DFT results

Calculations on SnGaNb4C2 (space group P-6m2) with PBEsol + spin-orbit coupling yield a superconducting transition temperature for μ* = 0.10 of 2.4 K and a superconducting transition temperature for μ* = 0.16 of 0.65 K.
Calculations on NbP2O7 (space group P2_1) (at 300 K) with DFT-r2SCAN yield a lattice thermal conductivity of 2.4 W/m·K, a monoisotopic lattice thermal conductivity of 2.4 W/m·K, a lattice thermal conductivity of a polycrystal with 100 nm grains of 1.9 W/m·K, a lattice thermal diffusivity of 1.3 mm²/s, a C_V of 1.87 MJ/(m³ K) and a heat-capacity-weighted anharmonic phonon linewidth as a percentage of frequency of 2.2.
Calculations on Al2TeO6 (space group P4_2/mnm) (at 300 K) with DFT-r2SCAN yield a lattice thermal conductivity of 33 W/m·K, a monoisotopic lattice thermal conductivity of 34 W/m·K, a lattice thermal conductivity of a polycrystal with 100 nm grains of 17 W/m·K, a lattice thermal diffusivity of 12 mm²/s, a C_V of 2.82 MJ/(m³ K) and a heat-capacity-weighted anharmonic phonon linewidth as a percentage of frequency of 0.61.
With r2SCAN + spin-orbit coupling, we obtain for Sr3Li4Sb4 (space group Immm) (remark: The undoped crystal's own electrons and holes change the coefficient by 10 μV/K or more up to 10²⁰ per cm³ at 300 K, up to 10²¹ at 600 K and up to 10²¹ at 900 K, and the second set's often at heavier doping and lower temperature too. Those values, of which some even have their sign reversed, hang on the overlap, and on giving electrons and holes the same relaxation time. r2SCAN can close a real gap. HSE06 gives these bands no gap) an undoped conductivity σ divided by scattering time τ at 300 K of 28 ×10¹⁸ per Ω m s, an undoped conductivity σ divided by scattering time τ at 600 K of 30 ×10¹⁸ per Ω m s and an undoped conductivity σ divided by scattering time τ at 900 K of 34 ×10¹⁸ per Ω m s.
Calculations on ceria (CeO2) with DFT-r2SCAN yield a per-axis u_rms of O at T = 0 K of 5.7 pm, a per-axis u_rms of O at T = 300 K of 7.9 pm, a per-axis u_rms of Ce at T = 0 K of 3.0 pm and a per-axis u_rms of Ce at T = 300 K of 5.8 pm.
With DFT-HSE06, we obtain for electron carriers in Bi2HoO4Br (space group P4/mmm) a S at carrier concentration 1e+18 cm⁻³ and T = 600 K of -418 μV K⁻¹, a S at carrier concentration 1e+19 cm⁻³ and T = 600 K of -227 μV K⁻¹ and a S at carrier concentration 1e+20 cm⁻³ and T = 600 K of -78 μV K⁻¹.
With DFT-r2SCAN, we obtain for Ca2CdTeO6 (space group P21/c) a vibrational Helmholtz energy A_vib at 50 K of 62 meV/atom, a vibrational Helmholtz energy A_vib at 100 K of 60 meV/atom, a vibrational Helmholtz energy A_vib at 200 K of 50 meV/atom, a vibrational Helmholtz energy A_vib at 298 K of 33 meV/atom, a vibrational Helmholtz energy A_vib at 600 K of -59 meV/atom and a vibrational Helmholtz energy A_vib at 1000 K of -236 meV/atom.
Calculations on Hg5CsCl11 (space group C2/m) with r2SCAN and r2SCAN+rVV10 yield a high-frequency relative permittivity of 3.45, an ε_ion of 8.48, an optical refractive index of 1.86, a double refraction of 0.173, a sub-bandgap reflectance of 0.090 and an electronic polarisability of 50.6 Å³ per formula unit.